Calculated properties

When the 36 Ga atoms in In-Ga-Zn oxide (amorphous, 2:3:1 metal atomic ratio) (defect-free, melt-quenched sample 5) is calculated with DFT-r2SCAN (remark: such values missed their lab check; a learned potential made the glass), the mean size of the quadrupole coupling C_Q of ⁷¹Ga (over all) is 14.7 MHz, the mean size of the quadrupole coupling C_Q of ⁷¹Ga (over the 23 bonded to 4 O) is 14.6 MHz and the mean size of the quadrupole coupling C_Q of ⁷¹Ga (over the 13 bonded to 5 O) is 15.0 MHz. We ran HSE06 on r²SCAN geometries on the 48 Ga atoms in amorphous gallium zinc oxide with an atomic Ga:Zn ratio of 2:1 (defect-free, melt-quenched sample 7) (remark: such values missed their lab check; a learned potential made the glass) and found that its mean size of the quadrupole coupling C_Q of ⁷¹Ga (over all) is 17.3 MHz, its mean size of the quadrupole coupling C_Q of ⁷¹Ga (over the 42 bonded to 4 O) is 17.0 MHz and its mean size of the quadrupole coupling C_Q of ⁷¹Ga (over the 6 bonded to 5 O) is 19.3 MHz.